Calculations on Li₃PSO₃ (space group Cm) with HSE06 hybrid DFT yield a direction-averaged hole mass m_h (harmonic mean) of 2.061 mₑ.

With DFT (PBEsol), we obtain for Mg₂Pb₂TeSSe₂ (space group P1̄) a direction-averaged hole mass m_h (harmonic mean) of 1.051 mₑ and a ΔE_mix vs. C2/m MgPbSSe and C2/m MgPbTeSe of 27.44 meV atom⁻¹.

With DFT (PBEsol), we obtain for CaAlSiO4F (space group C2/c) a direction-averaged hole mass m_h (harmonic mean) of 2.858 mₑ, a Hill-averaged shear modulus G_H of 76.99 GPa, a VRH Young's modulus of 193.1 GPa, a Poisson's ratio from the Hill-averaged bulk and shear moduli of 0.254, a longitudinal wave speed c_L in a polycrystal of 8.254 km s⁻¹ and a polycrystalline transverse sound velocity of 4.738 km s⁻¹.

With DFT (PBEsol), we obtain for BaGeP₂ (space group I4̄2d) a direction-averaged hole mass m_h (harmonic mean) of 0.342 mₑ, a Hill-averaged shear modulus G_H of 23.63 GPa, a VRH Young's modulus of 61.37 GPa, an elastic tensor component C11 of 110.7 GPa and an elastic tensor component C12 of 55.47 GPa.

With r2SCAN meta-GGA, we obtain for LiCu₂AgZrSe₄ (space group P4̄2m) a direction-averaged hole mass m_h (harmonic mean) of 0.696 mₑ.

Calculations on W₃Se₅S (space group Cm) with r2SCAN+D3(BJ) yield a direction-averaged hole mass m_h (harmonic mean) of 0.792 mₑ, a Hill-averaged shear modulus G_H of 37.45 GPa, a VRH Young's modulus of 91.31 GPa, a ΔE_mix vs. R3m WS₂ and R3m WSe₂ of 1.103 meV atom⁻¹ and a Poisson's ratio from the Hill-averaged bulk and shear moduli of 0.219.

Calculations on KAlSeTe (space group I2₁2₁2₁) with DFT (PBEsol) yield a direction-averaged hole mass m_h (harmonic mean) of 0.562 mₑ, a Hill-averaged shear modulus G_H of 7.78 GPa, a VRH Young's modulus of 20.95 GPa, a highest Γ-point phonon frequency of the simulation cell of 369.8 cm⁻¹, a Poisson's ratio from the Hill-averaged bulk and shear moduli of 0.347 and a longitudinal wave speed c_L in a polycrystal of 3.061 km s⁻¹.

Calculations on Ga₂Al₃P₄As (space group Imm2) with DFT (PBEsol) yield a direction-averaged hole mass m_h (harmonic mean) of 0.266 mₑ, a Hill-averaged shear modulus G_H of 46.87 GPa, a VRH Young's modulus of 118.3 GPa, a Poisson's ratio from the Hill-averaged bulk and shear moduli of 0.262 and a Vickers hardness (empirical model) of 7.077 GPa.

Calculations on the calcium zinc phosphide CaZnP (space group C2/m) with WC yield a direction-averaged hole mass m_h (harmonic mean) of 1.085 mₑ.

With DFT (PBEsol), we obtain for Rb₃Lu₂ScPo₆ (space group C2/m) (remark: doubtful: it relaxed to a cell whose proportions differ from the given one's by over 8%) a direction-averaged hole mass m_h (harmonic mean) of 0.186 mₑ, a Hill-averaged shear modulus G_H of 16.23 GPa, a VRH Young's modulus of 40.70 GPa, a highest Γ-point phonon frequency of the simulation cell of 178.5 cm⁻¹, a ΔE_mix vs. R3̄m RbScPo₂ and R3̄m RbLuPo₂ of 1.598 meV atom⁻¹ and a Poisson's ratio from the Hill-averaged bulk and shear moduli of 0.254.

Calculations on Ba₂SrSTeSe (space group Pm) with r2SCAN meta-GGA yield a direction-averaged hole mass m_h (harmonic mean) of 0.522 mₑ, a Hill-averaged shear modulus G_H of 23.30 GPa, a VRH Young's modulus of 58.24 GPa, a ΔE_mix vs. P2/m Ba₃STeSe and P2/m Sr₃STeSe of 7.723 meV atom⁻¹, a Poisson's ratio from the Hill-averaged bulk and shear moduli of 0.250 and a longitudinal wave speed c_L in a polycrystal of 3.883 km s⁻¹.

Calculations on Pb₈Se₃Te₄S (space group Pm) with r2SCAN meta-GGA yield a direction-averaged hole mass m_h (harmonic mean) of 0.137 mₑ, a median of the energy distribution of optical transitions of 2.603 eV and a ΔE_mix vs. P2/m Pb₈Se₃Te₅ and P2/m Pb₈Se₃S₅ of 14.37 meV atom⁻¹.

With DFT (PBEsol), we obtain for the cesium rubidium sodium arsenide CsRbNaAs (space group P6₃mc) (remark: doubtful: the gap is so narrow that the bands may be inverted) a direction-averaged hole mass m_h (harmonic mean) of 2.825 mₑ.

Calculations on RhAl3S6 (space group R-3) with DFT (PBEsol) yield a direction-averaged hole mass m_h (harmonic mean) of 2.476 mₑ, a Hill-averaged shear modulus G_H of 50.74 GPa, a VRH Young's modulus of 126.4 GPa, an elastic tensor component C11 of 166.9 GPa and an elastic tensor component C12 of 47.54 GPa.

With DFT (PBEsol), we obtain for Ag2In2S3O (space group Pm) a direction-averaged hole mass m_h (harmonic mean) of 0.803 mₑ, a Hill-averaged shear modulus G_H of 23.21 GPa, a VRH Young's modulus of 60.41 GPa, a highest Γ-point phonon frequency of the simulation cell of 479.7 cm⁻¹, a Poisson's ratio from the Hill-averaged bulk and shear moduli of 0.302 and a longitudinal wave speed c_L in a polycrystal of 3.756 km s⁻¹.

Calculations on MgHg3S4 (space group P-43m) with DFT (PBEsol) yield a direction-averaged hole mass m_h (harmonic mean) of 0.155 mₑ.

Calculations on Pb4AsI5 (space group C2/m) with r2SCAN meta-GGA yield a direction-averaged hole mass m_h (harmonic mean) of 0.254 mₑ.

With r2SCAN+D3(BJ), we obtain for an atomically thin sheet of ordered W₀.₅Mo₀.₅S₂ (space group Pc) (2 layers thick) a direction-averaged hole mass m_h (harmonic mean) of 0.989 mₑ.

Calculations on RbCdSbBr₂Cl₄ (space group C2) with DFT (PBEsol) (remark: doubtful) yield a direction-averaged hole mass m_h (harmonic mean) of 4.194 mₑ.

With r2SCAN-L, we obtain for Na₃Ba₃PBi₂ (space group P6̄2m) a direction-averaged hole mass m_h (harmonic mean) of 0.269 mₑ.

With r2SCAN+D3(BJ), we obtain for the indium gallium selenide InGaSe₃ (space group C2/m) a direction-averaged hole mass m_h (harmonic mean) of 0.866 mₑ.

Calculations on the sodium silver indium telluride NaAgIn₂Te₄ (space group I4̄2m) with DFT (PBEsol) (remark: doubtful: the gap is so narrow that the bands may be inverted) yield a direction-averaged hole mass m_h (harmonic mean) of 0.141 mₑ.

With r2SCAN meta-GGA, we obtain for Ta2RuNiSn2 (space group I-42d) a direction-averaged hole mass m_h (harmonic mean) of 0.539 mₑ, a Hill-averaged shear modulus G_H of 80.43 GPa, a VRH Young's modulus of 208.8 GPa, an elastic tensor component C11 of 282.1 GPa, an elastic tensor component C12 of 119.0 GPa and an elastic tensor component C13 of 117.4 GPa.

With r2SCAN meta-GGA, we obtain for NaAg₃Al₂B₂S₈ (space group C2) a direction-averaged hole mass m_h (harmonic mean) of 1.375 mₑ and a median of the energy distribution of optical transitions of 6.662 eV.

With DFT (PBEsol), we obtain for Ag₂AlBSe₄ (space group I4̄) (remark: doubtful) a direction-averaged hole mass m_h (harmonic mean) of 0.704 mₑ.

Calculations on a sheet of KSnFBr2 (space group P21/m) (2 layers) with r2SCAN+D3(BJ) yield a direction-averaged hole mass m_h (harmonic mean) of 0.919 mₑ.

With DFT (PBEsol), we obtain for Cs₂Rb₄Au₆Sb₃As (space group Pm) (remark: doubtful) a direction-averaged hole mass m_h (harmonic mean) of 0.491 mₑ.

With MGGAC, we obtain for the rubidium cadmium indium bromide RbCdInBr₆ (space group P312) (remark: doubtful) a direction-averaged hole mass m_h (harmonic mean) of 2.589 mₑ.

Calculations on an atomically thin sheet of scandium sulfide Sc₂S₃ (space group P3̄m1) (3 layers thick) with r2SCAN+D3(BJ) yield a direction-averaged hole mass m_h (harmonic mean) of 1.241 mₑ.

Calculations on ordered Cs₀.₂₅Rb₀.₇₅Au (space group R3̄m) with r2SCAN meta-GGA yield a direction-averaged hole mass m_h (harmonic mean) of 0.192 mₑ.

With r2SCAN meta-GGA, we obtain for MgS (space group Cm) a direction-averaged hole mass m_h (harmonic mean) of 0.787 mₑ.

With r2SCAN meta-GGA, we obtain for Na2AlGaP2H2 (space group Cm) a direction-averaged hole mass m_h (harmonic mean) of 0.730 mₑ and a ΔE_mix vs. P63mc NaAlPH and P63mc NaGaPH of 1.675 meV atom⁻¹.